Computed values

Calculations on W2SiGe3 (Amm2, orthorhombic) with TASK yield a density of states within about 0.4 eV of the Fermi level of 0.292 states/eV per atom.